First-principles data

Formula & System & Method & Remark & Cross-section at the top of the only O K-edge NEXAFS peak [Mb] \\
\hline
amorphous InGaZnO$_4$ (a-InGaZnO$_4$) & mean spectrum of 8 random O atoms, defect-free, quenched sample 1, 1 eV broadening, energy scale calibrated to ZnO's measured peak & LAK with a full core hole on r²SCAN geometries & not checked against measurements; a learned potential made the glass & 0.92 \\